Simulation summary

Ni adatom on a free-standing 1T-HfS2 monolayer with a nearest-neighbour S divacancy across the layer, one vacancy in the top and one in the bottom face by rev-vdW-DF2 on r2SCAN+rVV10 geometries (remark: not checked against measurements) → E_b for penetration through the sheet, from the landing site 1.25 eV
lone Rh atom on free-standing graphene with a divacancy edge-decorated by one H per rim atom (4 rim atoms) by RPBE on r2SCAN+rVV10 geometries (remark: not checked against measurements; a trap on the path costs more to leave; leaving the opening costs more) → E_b for penetration through the sheet, from the landing site 0.32 eV
one Ni atom on free-standing single-layer h-BN with a one-ring hole of six atoms, mono-H-terminated at its 6 rim atoms by HSE06+rVV10 on r2SCAN+rVV10 geometries (remark: not checked against measurements; the atom pulls one of the sheet's from its place; leaving the opening costs more) → E_b for penetration through the sheet, from the landing site 0.59 eV
single Al atom on free-standing ML 1H-WS2 with an in-plane S divacancy, both vacancies in the top face at adjacent sites by rev-vdW-DF2 on r2SCAN+rVV10 geometries (remark: not checked against measurements; assumes that the spin changes freely) → penetration barrier from above, relative to the landing site 3.22 eV, permeation barrier through the sheet from the lower side, relative to the adsorption site where the atom lands 2.99 eV
lone Na atom on a substrate-free h-BN monolayer having a single vacancy at an B site by rev-vdW-DF2 on r2SCAN+rVV10 geometries (remark: not checked against measurements; leaving the opening costs more) → E_b for penetration through the sheet, from the landing site 3.02 eV
one Ti atom on free-standing pristine monolayer MoS2 in the 1H phase, under 4% biaxial tension by rev-vdW-DF2 on r2SCAN+rVV10 geometries (remark: not checked against measurements; may not be converged; assumes that the spin changes freely) → E_b for penetration through the sheet, from the landing site 0.59 eV
one H atom on free-standing graphene with a six-atom hole (one ring) by r2SCAN+rVV10 (remark: r2SCAN+rVV10 missed the one such barrier measured; the atom falls into the opening, which then holds it; leaving the opening costs more) → ΔE‡ for passage through the sheet (from the landing site) 0.00 eV
one Sb atom on free-standing monolayer 1T-HfSe2 with two Se vacancies, one in each face and as close as they can be by rev-vdW-DF2 on r2SCAN+rVV10 geometries (remark: not checked against measurements; may not be converged; the empty opening is metastable; leaving the opening costs more) → E_b for penetration through the sheet, from the landing site 1.39 eV
one tantalum atom on an unsupported 1T-phase ZrS2 monolayer with one sulfur vacancy on the upper side by r2SCAN+rVV10 (remark: not checked against measurements; may not be converged; a trap on the path costs more to leave) → penetration barrier from above, relative to the landing site 1.45 eV, permeation barrier through the sheet from the lower side, relative to the adsorption site where the atom lands 2.31 eV
one Ir atom on free-standing monolayer 1H-WS2 with two neighbouring empty S columns by r2SCAN+rVV10 (remark: not checked against measurements; leaving the opening costs more) → E_b for penetration through the sheet, from the landing site 1.12 eV
one Rh atom on free-standing pristine monolayer MoS2 in the 1H phase, under 4% biaxial tension by r2SCAN+rVV10 (remark: not checked against measurements) → E_b for penetration through the sheet, from the landing site 1.93 eV
isolated Zr atom on a suspended pristine 1H-WS2 monolayer by r2SCAN+rVV10 (remark: not checked against measurements; assumes that the spin changes freely) → E_b for penetration through the sheet, from the landing site 3.55 eV
one Y atom on suspended graphene with a V2 defect whose 4 dangling-bond atoms are exchanged alternately for N and O by r2SCAN+rVV10 (remark: not checked against measurements; leaving the opening costs more) → E_b for penetration through the sheet, from the landing site 1.90 eV
one Ir atom on free-standing monolayer 1H-MoS2 with two S vacancies, one in each face and as close as they can be, at 6% biaxial tension by r2SCAN+rVV10 (remark: not checked against measurements; assumes that the spin changes freely) → E_b for penetration through the sheet, from the landing site 0.35 eV
one Hf atom on free-standing monolayer 1H-WSe2 with two Se vacancies, one in each face and as close as they can be by HSE06+rVV10 on r2SCAN+rVV10 geometries (remark: not checked against measurements; leaving the opening costs more) → E_b for penetration through the sheet, from the landing site 3.15 eV
one Co atom on free-standing monolayer 1H-MoTe2 with O in place of one Te of the upper face by HSE06+rVV10 on r2SCAN+rVV10 geometries (remark: not checked against measurements) → penetration barrier from above, relative to the landing site 1.15 eV, permeation barrier through the sheet from the lower side, relative to the adsorption site where the atom lands 0.93 eV, penetration barrier through the sheet from the most stable site 1.28 eV